Calculated properties

With HSE06 on r²SCAN+rVV10 geometries, we obtain for yttrium and hydrogen co-doped monoclinic ZrO2 (P21/c) with cation-site and anion-site dopant fractions of 3.12% and 1.56% respectively (0 GPa, Zr31YO63H quasirandom supercell, single configuration) (remark: not checked against measurements) a HOMO energy relative to the polar Pca2_1 phase, anion-aligned of 0.00 eV and a CBO with respect to the polar Pca21 phase, aligned at the anions of -0.22 eV.

Calculations on an O vacancy near the interface of nitrided SiO2 on the polar faces of 4H-SiC (2.0 Å into the amorphous SiO2 from interface 1, the Si face, (0001), of 4H-SiC against nitrided SiO2, at a site bonded to 2 Si) with HSE06 hybrid DFT (remark: one site in one model; shallow levels aren't counted; the carrier is trapped on other atoms nearby; its rebonding leaves an atom further out short of a bond) yield a stable charge state for EF at the 4H-SiC conduction band minimum of 0.00 e.

Calculations on a lone Na ad-atom on Ir(100) with r²SCAN+rVV10 yield a nearest-neighbor Ir distance at the lowest-energy site of 3.08 Å, a zad − z_top(clean) at the lowest-energy site of 2.41 Å, a q_Bader at the most stable adsorption site of 0.86 e and a magnitude of the Hirshfeld atomic spin population N↑ − N↓ of the adatom at the minimum-energy site of 0.00 Bohr magnetons.

Calculations on an added Rh atom in IrSi (space group Pnma) (on an Ir site, having kicked out the Ir atom) with r2SCAN meta-GGA yield a Bader charge on Rh of -0.50 e, a Rh magnetic moment of 0 Bohr magnetons, a relaxation volume ΔV_rel of 19.3 Å^3, a shortest rhodium-silicon distance of 2.39 Å and a shortest rhodium-iridium distance of 2.78 Å.

Calculations on initially bare α-Al2O3(0001), after replacing 7.3 O per nm² by S (1.37 nm² cell) with r²SCAN+rVV10 (remark: a rebuilt layer, which a real surface needn't reach) yield a ⟨q_Bader⟩ before modification, lifted surface Al bonded to 3 added S of 2.57 e, a mean q_Bader(Al) after modification, lifted surface Al bonded to 3 added S atoms of 2.42 e, an average pre-modification Al–O bond distance over the unbroken backbonds of lifted surface Al coordinated to 3 added S of 1.687 Å and a mean intact Al–O back-bond length after modification for a raised surface Al atom bound to 3 added S of 1.775 Å.

Calculations on a surface F atom (bonded to 3 Zn; 1.3 Å below the adsorbate-free surface's top heavy atom) beside reacted MoF6 (split into F5MoO (with O from the slab, on Zn) and F (on Zn)) on fluorinated wurtzite ZnO(10-10) with 11.9 F per nm² (adsorbate coverage of 0.75 per nm²) with r²SCAN ΔSCF on r²SCAN+rVV10 geometries (remark: its lab check passed, but had no case like this; the surface is metastable, as it has a lower form; other products may be lower) yield a F 1s core ionization energy (relative to the vacuum level of the surface with no adsorbate, calibrated using one experimental peak) of 691.41 eV.

With r²SCAN with a full core hole, we obtain for an O atom (neighbours In at 2.07 Å (which has 5 O), In at 2.18 Å (6 O), In at 2.18 Å (6 O); 1.93 Å from the defect) at an O vacancy (charge +2; the missing O was bonded to 4 In; nearest metals In at 2.1 Å, In at 2.2 Å, In at 2.5 Å, In at 2.7 Å and In at 3.0 Å) in amorphous indium gallium zinc oxide with an atomic ratio of In:Ga:Zn = 10:1:1 (1 eV broadening applied, energy calibrant: measured ZnO peak) (remark: not checked against measurements; a learned potential made the glass; includes a lasting rearrangement of the glass) a cross section at the 1st of 3 maxima in the O K-edge NEXAFS spectrum of 1.14 Mb, a cross section at the 2nd of 3 maxima in the O K-edge NEXAFS of 0.61 Mb and an O K-edge XANES peak cross-section (peak 3 of 3) of 0.43 Mb.

With r2SCAN meta-GGA, we obtain for an extra Rh atom in densified amorphous SiO2 (charge -1, mean over cells' lowest sites) (remark: this method missed its lab check; the glass is a bond-switching model) a nearest-neighbor distance of Rh of 1.98 Å.

Calculations on one CO2 molecule in amorphous-phase As2Se3 (min.-energy site, 1 cell, d(center–nearest atom) = 2.37 Å in pristine glass, min. contact d(O···As) = 2.97 Å) with r²SCAN+rVV10 (remark: not checked against measurements; a learned potential made the glass) yield a binding energy of the dissolved species in the host (free gas as zero, negative if bound) of -0.09 eV and a ZPE correction to E_sol of 0.02 eV.

With RPBE, we obtain for Zn_3/RuAl(110) (clean surface) (lowest total energy among the structures sampled, no cluster-surface reaction) (remark: the same calculation in r2SCAN+rVV10 missed its lab check) a per-atom dissociation energy of the supported cluster into isolated adatoms of 0.13 eV, an E_(N−1) + E1 − EN (adsorbed clusters and isolated adatom) of 0.21 eV, an excess energy per atom relative to the bulk metal of -0.56 eV and an average binding energy per atom of the supported cluster, free-atom reference (positive = bound) of 1.30 eV.

Calculations on an O atom (of a hydroxyl; neighbours Zn at 2.03 Å (which has 4 O), Zn at 2.04 Å (4 O), Zn at 2.14 Å (4 O); H at 0.985 Å; 0.98 Å from the defect) at interstitial H (charge -1; as a hydroxyl; nearest metals Zn at 2.5 Å, Zn at 2.5 Å, Zn at 2.5 Å, Zn at 2.8 Å and Ga at 3.2 Å) in amorphous indium gallium zinc oxide with an atomic ratio of In:Ga:Zn = 1:1:4 with HSE06 on r²SCAN geometries (remark: such values missed their lab check; a learned potential made the glass; it may ionize in a larger cell; metals trap two of the electrons, and in HSE06 such forms are almost never as stable as charge +1) yield a ¹⁷O QCC (C_Q) of -5.01 MHz and a quadrupolar asymmetry parameter ηQ of 0.25.

With PBEsol (partly with r²SCAN force constants) + T-matrix and Boltzmann transport, we obtain for an iodine-for-carbon substitution (I_C) in 3C-SiC (1×10²⁰ cm⁻³ of defects in the +1 charge state, neglecting phonon-carrier scattering) (remark: the same calculation in r2SCAN missed its lab check on dopants that give free carriers; the defect's scattering is probably a little low; from a small supercell, whose images affect the defect strongly) a mode-averaged phonon-defect scattering rate at 2 THz with only the interatomic force constants (IFCs) perturbed of 0.15 ns⁻¹, a mode-averaged phonon-defect scattering rate at 3 THz with only the interatomic force constants (IFCs) perturbed of 1.1 ns⁻¹, a mode-averaged phonon-defect scattering rate at 4 THz with only the interatomic force constants (IFCs) perturbed of 6.9 ns⁻¹, a mode-averaged phonon-defect scattering rate at 6 THz with only the interatomic force constants (IFCs) perturbed of 210 ns⁻¹, a mode-averaged phonon-defect scattering rate at 8 THz with only the interatomic force constants (IFCs) perturbed of 120 ns⁻¹ and a mode-averaged phonon-defect scattering rate at 12 THz with only the interatomic force constants (IFCs) perturbed of 110 ns⁻¹.

Calculations on an As vacancy near the interface of Al2O3 on Ga-terminated GaAs(001) (4.7 Å into the GaAs from interface 1, the upper cation-terminated (001) face of GaAs against Al2O3, at a site bonded to 4 Ga) with TASK (remark: one site in one model; a metastable level in HSE06; the defect moves or rebonds away from this site; the same calculation in HSE06 missed its lab check) yield a thermodynamic charge transition level ε(-1/-2) referenced to the GaAs valence band maximum of 0.88 eV and a thermodynamic charge transition level ε(-2/-3) referenced to the GaAs valence band maximum of 0.65 eV.

Calculations on the band of the antisymmetric Si-N stretch of NH bonded to two Si (the lower in wavenumber of 2 such; one mode per cell) at the reacting site after the step N-H* + Si(nPr)Cl3 → N-Si(nPr)Cl2* + HCl on β-Si3N4(0001) surface terminated with 6.0 NH2 and 6.0 NH per nm² (simulation cell of 1.5 nm²) with DFT (PBEsol) (remark: not checked against measurements; the product may have lower forms; less sure, as it couples to atoms that were held) yield an IR band intensity per simulation cell (electric field along the surface normal) of 0.0 km/mol.

Calculations on the etch step (*O)3SiF + HF(g) + H2O(g) → (*O)2SiF2 + *OH + H2O(g) (HF breaking the Si-O back bond, with H2O as the proton's relay) on (101) α-cristobalite SiO2 bearing 4.9 NH2 groups per nm² (in-plane cell area of 1.63 nm²) with HSE06-D3(BJ)//r²SCAN+rVV10 with a CCSD(T) cluster correction (remark: not checked against measurements; a proton is already shared or passed in the adsorbed state; other bonds change too; the surface is metastable, as it has a lower form) yield an energy change on co-adsorbing the two unreacted molecules (negative means bound) of -1.07 eV.

With RPBE on rescaled r²SCAN geometries, we obtain for a free-standing 0.75 nm diameter [10-10] nanowire of Pt2Al3 (space group P-3m1) (20 atoms per repeat, as Al12Pt8, 300 K, current along the wire) (remark: not checked against measurements; partly reconstructed from the ideal cut; a lower structure may have been missed; gapped, so only thermal carriers conduct and the value is very unsure) a ballistic Landauer conductance of 0.564 G₀, a conductance per unit cross-section in the ballistic limit of 0.0974 ×10¹⁵ S/m², an area-normalized ballistic conductance relative to bulk of 0.205 and a conductivity relative to bulk at the same constant relaxation time of 0.0366.